Calculated properties

When an O atom (bonded to 1 In, 1 Ga and 1 Zn; 3.46 Å from the defect) at an O vacancy holding one H (charge +1; as H on metal; the missing O was bonded to 2 In and 1 Zn; nearest metals Zn at 1.9 Å, In at 2.1 Å, In at 2.3 Å, Ga at 3.2 Å and Ga at 3.3 Å) in amorphous InGaZnO4 quenched at 270 K/ps is calculated with r²SCAN (remark: not checked against measurements; a learned potential made the glass; without the cell's charged background, about 0.2 eV higher per unit of positive charge; with the core hole its sign may differ), the O 1s binding energy shift in the initial-state approximation, relative to the O mean in the pristine film is 0.26 eV and the O 1s binding energy shift in the initial-state approximation, relative to the same atom without the defect is 0.23 eV.